Formula, Theory, Remark, Upper-terrace diffusion barrier (hopping) [eV], Hopping activation energy along the base of the step [eV], "Interlayer hopping barrier Ea, upper step edge → lower terrace [eV]", Ehrlich–Schwöbel barrier via hopping (saddle-point energy at the step minus that on the terrace) [eV], "Downhill exchange barrier at the step, from the upper edge [eV]", Schwoebel barrier for exchange at the step edge (descent saddle less terrace saddle) [eV]
single Nb adatom at an A step (with a square microfacet) of Al(111), r2SCAN+rVV10, "this method missed its lab check on barriers; the adatom is metastable, as it's lower once it enters or rearranges the surface; functionals disagree on its spin", 0.132, 0.464, 1.026, 0.867, 0.015, -0.145
isolated Ir adatom at a close-packed step edge of Ag(100), RPBE, "the same calculation in r2SCAN+rVV10 missed its lab check on barriers; the adatom is metastable, as it's lower once it enters or rearranges the surface", 1.082, 0.615, 1.247, 0.197, 0.229, -0.822
single Fe adatom at an A step (with a square microfacet) of Pt(111), r2SCAN+rVV10, this method missed its lab check on barriers; the slab's magnetism may be an artefact, 0.202, 0.792, 0.591, 0.347, 0.343, 0.099
single Zr adatom at an A step (with a square microfacet) of Cu(111), DFT (PBEsol), "the same calculation in r2SCAN+rVV10 missed its lab check on barriers; the adatom is metastable, as it's lower once it enters or rearranges the surface", 0.048, 0.208, 1.274, 1.226, 0.212, 0.165